Computed values

Within r2SCAN+rVV10, a single Si atom adsorbed on monolayer MoTe2 (remark: functionals disagree on its spin) is found to have a nearest-neighbour distance to Te at the saddle point for the most facile hop of 2.68 Å, an adatom height at the transition state of the easiest hop, relative to the clean surface's outermost atom of 2.05 Å, a Bader charge at the saddle point of the lowest-barrier hop of 0.23 e and an abs(ms) of the adatom from Hirshfeld partitioning, saddle point of the lowest-barrier hop of 0.88 μ_B.